Computed values

Q: What does HSE12s give for Ti4BiSb3 [#146]?
A: The mean atomic volume is 19.6 A^3/atom.

Task: estimate the HSE12+SOC result for a (100) film of Na2Tl3Br5 (about 13 Å thick (on the ordered crystal's own axes), with Cs for the outermost Tl).
Answer: computed minimum direct energy gap 4.044 eV

Q: What does HISS give for a (11-20) slab of LiCrSe2 [#164] (10.9 Å film)?
A: The E_vac − E_CBM is 4.83 eV.

Q: What does LDA give for the (010) surface of In4PAs3 [Cm] (10.7 Å film)?
A: The computed minimum direct energy gap is 0.684 eV.